SiO2(101) (α-cristobalite, 4.9 single silanols/nm²), band of the O-H stretch of OH bonded to Si (2 modes per cell) at the reacting site before the step O-H* + Mo(NtBu)2(NMe2)2 → O-Mo(NtBu)2(NMe2)* + HNMe2, 1.6 nm² cell | r2SCAN+rVV10 | average length of the stretching bonds 0.964 Å | Cartesian harmonic force constant k coupling the two atoms along their bond 48.9 eV/Å²
(110)-oriented silicon with hydrogen surface termination outside the reaction site, band of the Si-Si stretch of SiH3 bonded to Si (mixed with the Ge-Si stretch of SiH2 bonded to Ge and Si; one mode per cell) at the reacting site after the step Si2H6(g) → Si2H5* + H* (at two bonded surface atoms (bare Ge and bare Ge)), 1.3 nm² cell | r2SCAN+rVV10 (remark: the product may have lower forms) | average length of the stretching bonds 2.339 Å | Cartesian harmonic force constant k coupling the two atoms along their bond 9.5 eV/Å² | relative contribution of the named vibration to the band 65 %